[r²SCAN on HSE06 geometries] diamond cubic Si, defect pair of a monovacancy and the Li interstitial, charge +1, spin 1, about Cs symmetry, nucleus: Si with 4 Si at 2.35 to 2.36 Å, 3.66 Å from the atom with the most spin, mean of 2 alike: N↑ − N↓ in the atom's Voronoi cell = 0.034 electrons